Calculated properties

DFT-r2SCAN gives substitutional Te on the P site neighboring substitutional Mg on the Ga site in zinc-blende GaP in F-43m (charge 0) (remark: such values missed their lab check, which had only other elements; one k-point can split like atoms by about 0.3 eV) an average change in phosphorus 2p binding energy from its perfect-crystal value for 3 atoms 3.0 Å from the defect center (initial-state approximation) of -0.65 eV, an average change in gallium 2p binding energy from its perfect-crystal value for 3 atoms 3.3 Å from the defect center (initial-state approximation) of 0.24 eV, an average change in gallium 2p binding energy from its perfect-crystal value for 2 atoms 4.0 Å from the defect center (initial-state approximation) of -0.08 eV, an average change in gallium 2p binding energy from its perfect-crystal value for 3 atoms 4.8 Å from the defect center (initial-state approximation) of -0.13 eV and an average change in phosphorus 2p binding energy from its perfect-crystal value for 3 atoms 5.1 Å from the defect center (initial-state approximation) of 0.11 eV.